| Compound | Space group | Case | Functional | Result |
|---|---|---|---|---|
| HfZr2MoC4 | P-1 | N_C (next to 2 Hf, 1 Mo and 3 Zr), 1 in 16 | HSE06 | DOS within ~0.4 eV of EF 0.257 states/eV per atom |
| TiTa2Ru4Al | R-3m | (11-20) slab, 10.9 Å film | rMS-RPBEl | DOS within ~0.2 eV of EF 0.499 states/eV per atom |